Calculated properties

According to r2SCAN+rVV10 with HSE06 band edges, Fd-3m Si(100) on Cmcm NaAlF4(010) has a valence band offset (film relative to the substrate) of 5.03 eV and a conduction band offset (film relative to the substrate) of -3.15 eV. According to r2SCAN+rVV10 with HSE06 band edges, Mg(0001) bonded to YTaO4(010) (M′-fergusonite structure) has an Ec − EF at the interface of 0.55 eV. At the dielectric-dependent PBE0 level, 4H-SiC with a La0.6Ta0.4O1.16N0.5 overlayer (remark: a learned potential made the glass) shows a calculated band-gap energy of the gate insulator of 4.134 eV. At the r2SCAN+rVV10 level, I4/mmm MoSi2(101) on I41/a SrAu2O4(112) (remark: this method failed a lab check: work of separation) shows an interfacial work of separation of 3.59 J/m2. According to r2SCAN+rVV10, Cmcm YBO3(100) on Im-3 CoSb3(110) has a minimum distance across the interface d_min of 1.96 Å. At the r²SCAN level, Y3Si5 on a Si(001) substrate shows a γ_int of 1.09 J/m2. At the r²SCAN level, Ta3Sn on a GaP(001) substrate shows a γ_int of 0.67 J/m2. At the r2SCAN+rVV10 with HSE06 band edges level, P-3m1 Ge2Sb2Te5(0001) on P42/nmc HfO2(101) shows a valence band offset (film relative to the substrate) of 3.64 eV and a conduction band offset (film relative to the substrate) of -2.33 eV. According to r2SCAN+rVV10 with HSE06 band edges, orthorhombic FeAl6(001) on a hexagonal CdSe(10-10) substrate (remark: this method failed a lab check: a barrier's change between two metals on one substrate) has an Ec − EF at the interface of -0.30 eV and an EF − Ev at the interface of 1.76 eV. According to r²SCAN, ZrNi on a Ge(111) substrate has a γ_int of -0.38 J/m2. At the r2SCAN+rVV10 level, Ga(010) bonded to TiC(001) (rock salt structure) shows an interfacial work of separation of 1.94 J/m2, an adhesion energy Wad (capped at twice the metal's surface energy) of 1.94 J/m2, a contact angle (CA) of 62 ° and an interface spacing of 1.95 Å. At the r²SCAN level, Ni3Sn4 on an InGaP2(001) substrate shows a γ_int of 0.75 J/m2. At the r2SCAN+rVV10 with HSE06 band edges level, P4/mmm CoPt(001) on I-42m Cu2CdGeTe4(001) (remark: this method failed a lab check: a barrier's change between two metals on one substrate) shows an Ec − EF at the interface of -0.04 eV and an EF − Ev at the interface of 0.56 eV. At the r2SCAN+rVV10 level, tetragonal InGaP2(100) [zincblende (110)] with a zinc-blende BeTe(110) overlayer, lattice match 3 (remark: this method missed its lab check) shows a valence band offset (film relative to the substrate) of 0.06 eV and a conduction band offset (film relative to the substrate) of 0.71 eV. At the r2SCAN+rVV10 with HSE06 band edges level, 1L-CdPSe3/1L-WSe2 (remark: this method failed a lab check: barrier for holes) shows a valence band offset (bottom layer relative to the top layer) of 0.974 eV. According to r2SCAN+rVV10, a film of hexagonal BN(0001) on hexagonal InGaO3(0001) has an interfacial work of separation of 0.21 J/m2, a minimum distance across the interface d_min of 2.80 Å and an interfacial dipole of 1.39 eV.